First-principles data

BaCoO5Ru [C2/c], V_O[0] center (site 1 of 3), 32-atom host supercell | r2SCAN (remark: doubtful) | mean outward shift of the defect site's first shell of neighbours 0.076 Å | largest shift of a host atom 0.903 Å
CuPtBiS3 [P212121] | HSE06 | calculated widest gap near the Fermi level 1.317 eV | calculated gap between filled and empty levels 1.317 eV